Lu1 O2 S1 Sc1 in P4mm
functional: PET-OMat-S (machine-learned potential)
Hill-averaged shear modulus GH: 31.69 GPa
aggregate Young's modulus Y (VRH): 85.99 GPa
elastic constant C11: 191.8 GPa
elastic constant C12: 56.86 GPa
elastic constant C13: 62.05 GPa
elastic constant C33: 156.9 GPa